Computed values

Formula  Space group  System  Functional  Remark  EA [eV]  measured
Sn3Zr2S7Se3  Cm  atomically thin sheet, 2-layer slab  TM  -  5.28  -
ordered Hg0.75Zn0.25Se0.5Te0.5  R3m  (11-20) face, thickness t = 8.8 Å  GAM  -  4.21  -
YHOS  P21/m  (010) face, thickness t = 9.7 Å  optB86b-vdW  -  2.31  -
PtSiS  Pca21  (100) surface, 11.5 Å film  HSE06  doubtful: the k-points may have missed a band edge, or a crossing of bands  4.65  -
ordered Mg0.4Cd0.2Zn0.4Se  I-4m2  (100) face, thickness t = 8.2 Å  r2SCAN-L  -  3.70  -
Li4CuNBr2  Immm  (100) surface, 7.3 Å film  WC  -  2.66  -
rubidium lithium rhodium bromide Rb2LiRhBr6  P-3m1  (10-10) face, thickness t = 6.3 Å  TM  -  3.48  -
Sr2SbSnP  P21/m  (010) face, thickness t = 13.2 Å  PBEsol  -  3.54  -
InB2P2As  P3m1  (11-20) surface, 7.0 Å film  SCAN+rVV10  -  4.52  -
ordered Cd0.8Hg0.2S0.6Te0.4  Cm  (010) face, thickness t = 8.6 Å  r2SCAN+D4  -  4.03  -
cadmium zinc telluride Cd2ZnTe3  C2  (100) face, thickness t = 13.5 Å  HISS+SOC  -  3.58  -
CdTlSbBr6  P312  (11-20) face, thickness t = 14.3 Å  r2SCAN+rVV10  -  3.59  -
Mg3HfTi2N6  C2/m  (010) surface, 9.2 Å film  r²SCAN  -  3.19  -
ordered In0.5Ga0.5Te  P-3m1  atomically thin sheet, 2-layer slab  LDA  -  4.44  -
Hg2As3Br  C2/c  (100) face, thickness t = 8.0 Å  LDA  -  4.15  -
ordered In0.25Al0.75As0.75Sb0.25  R3m  (11-20) face, thickness t = 8.4 Å  HSE06  -  3.89  -
Al2TeSe4  I4/m  (100) surface, 11.2 Å film  PBEsol  -  4.82  -
ordered In0.4Al0.6P0.6As0.4  Imm2  (010) face, thickness t = 8.1 Å  LDA  -  4.33  -
BaMgAsH  P3m1  (11-20) surface, 9.0 Å film  HSE06  -  2.11  -
zirconium tin selenide ZrSnSe4  Cmc21  atomically thin sheet, 2-layer slab  rVV10  -  4.43  -
barium vanadium oxide BaV2O6  P21/c  (010) face, thickness t = 10.6 Å  HSEsol  -  4.01  -
TlCsTeSe2  C2/m  (010) face, thickness t = 8.1 Å  LDA  -  3.75  -
calcium magnesium sulfide CaMg2S3  Immm  (010) face, thickness t = 5.4 Å  LDA  -  2.55  -
ordered PbSe0.5Te0.5  P2/m  (110) face, thickness t = 3.8 Å  HSE06  -  3.61  -
ordered Ba0.5Sr0.5Te  P4/mmm  (110) face, thickness t = 10.2 Å  HSE06  -  2.29  -
rock salt PbTe  -  (110) face, thickness t = 9.1 Å  r²SCAN  -  3.72  PbTe (cubic, Fm-3m): electron affinity = 4.6 eV (298 K)
ZnLaPO  P4/nmm  (101) face, thickness t = 3.6 Å  HSEsol+SOC  -  1.77  -
lead cadmium tin sulfide PbCdSnS3  P3m1  (11-20) face, thickness t = 8.1 Å  MS0  -  3.24  -
ordered PbSe0.75Te0.25  Imm2  (100) face, thickness t = 9.3 Å  HISS+SOC  -  4.26  -
Rb4SSe  P4/mmm  (101) surface, 9.0 Å film  MS0  -  0.85  -
CrTlO2Cl2  Pmm2  atomically thin sheet, 2-layer slab  r2SCAN+rVV10  doubtful  6.35  -
thallium zinc chloride TlZnCl3  C2/m  (001) face, thickness t = 9.7 Å  vdW-DF3-opt1  -  3.14  -